a-InGaZnO4 (low density, 4.75 g/cc), O atom (bonded to 2 Ga and 2 Zn; to 2 Ga and 1 Zn without the defect; 3.43 Å from the defect) at interstitial H (charge -1; as a hydroxyl; nearest metals Ga at 2.4 Å, Zn at 2.5 Å, In at 2.5 Å, Zn at 3.0 Å and In at 3.0 Å) | LAK on r2SCAN geometries (remark: such values missed their lab check; a learned potential made the glass; it may ionize in a larger cell; metals trap two of the electrons, and in HSE06 such forms are almost never as stable as charge +1) | ¹⁷O QCC (C_Q): -2.59 MHz